{"formula": "C on Si's site with added H near the interface of nitrided SiO2 on 4H-SiC(11-20)", "case": "Δz = 2.3 Å into 4H-SiC from interface 1", "xc": "TASK", "remark": "one site in one model; shallow levels aren't counted; the passivant doesn't stay bonded at the defect", "equilibrium defect charge at EF − EV = 0, referenced to the 4H-SiC valence band [e]": 1, "stable charge state at the CBM of 4H-SiC [e]": -1}